Task: estimate the PBEsol on HSE06 geometries result for a Nb-on-Si substitution in alpha-quartz SiO2 (charge 0, spin 1/2, about C2 symmetry, nucleus: Si with 4 O at 1.61 Å, 3.22 Å from the atom with the most spin, mean of 2 alike) (remark: the isotropic part lacks core polarization).
Answer: isotropic ²⁹Si hyperfine coupling a -3.78 MHz and axial ²⁹Si hyperfine coupling b (A∥ = a + 2b) -0.83 MHz

Task: estimate the hybrid DFT (HSE06) result for a N vacancy defect complexed with a Ge-on-Si substitution in β-Si3N4 (charge -2, spin 1/2, on the N site with 3 Si at a mean 1.74 Å, about Cs symmetry, nucleus: Si with 4 N at 1.72 to 1.75 Å, 5.16 Å from the atom with the most spin, mean of 2 alike) (remark: the isotropic part lacks core polarization).
Answer: isotropic ²⁹Si hyperfine coupling a -4.95 MHz and axial ²⁹Si hyperfine coupling b (A∥ = a + 2b) -0.88 MHz

Q: What does DD-PBE0 on HSE06 geometries give for substitutional Sc in Si-I (charge 0, spin 1/2, about Cs symmetry, nucleus: Si with 4 Si at 2.35 to 2.36 Å, 5.56 Å from the atom with the most spin, mean of 3 alike) (remark: sensitive to the k-mesh; the isotropic part lacks core polarization)?
A: The isotropic ²⁹Si hyperfine coupling a is -13.6 MHz and the axial ²⁹Si hyperfine coupling b (A∥ = a + 2b) is -2.80 MHz.

Task: estimate the DD-PBE0 on HSE06 geometries result for interstitial H complexed with antisite N on the O sublattice in sinoite (Si2N2O) (charge +1, spin 1/2, about Cs symmetry, nucleus: Si with 4 N at 1.70 to 1.78 Å, 1.78 Å from the atom with the most spin, mean of 2 alike) (remark: the isotropic part lacks core polarization).
Answer: isotropic ²⁹Si hyperfine coupling a 29.8 MHz and axial ²⁹Si hyperfine coupling b (A∥ = a + 2b) -0.53 MHz

Q: What does hybrid DFT (HSE06) give for a vacancy of Ge next to a vacancy of Si in zinc-blende SiGe (space group F-43m) (an ordered alloy, charge +1, spin 1/2, about Cs symmetry, nucleus: Si with 4 Ge at 2.39 to 2.43 Å, 3.92 Å from the atom with the most spin, mean of 2 alike) (remark: the isotropic part lacks core polarization)?
A: The isotropic ²⁹Si hyperfine coupling a is -10.9 MHz and the axial ²⁹Si hyperfine coupling b (A∥ = a + 2b) is -0.81 MHz.

Task: estimate the PBEsol on HSE06 geometries result for a C vacancy defect complexed with a F-on-C substitution in 4H-SiC (4H polytype, charge 0, spin 1/2, on the quasi-cubic site of C and the quasi-cubic site of C, about C1 symmetry, nucleus: Si with 4 C at 1.85 to 1.90 Å, 2.9 Å from the atom with the most spin) (remark: the isotropic part lacks core polarization).
Answer: isotropic ²⁹Si hyperfine coupling a -23.5 MHz and axial ²⁹Si hyperfine coupling b (A∥ = a + 2b) -1.59 MHz

Task: estimate the r2SCAN on HSE06 geometries result for a Hf vacancy defect complexed with a Si-on-Hf substitution in monoclinic HfO2 (space group P21/c) (charge -3, spin 1/2, about C1 symmetry, nucleus: Si with 4 O at 1.58 to 1.72 Å and 1 Hf at 2.84 Å, part of the defect, 3.41 Å from the atom with the most spin) (remark: the isotropic part lacks core polarization).
Answer: isotropic ²⁹Si hyperfine coupling a 0.62 MHz and axial ²⁹Si hyperfine coupling b (A∥ = a + 2b) -0.36 MHz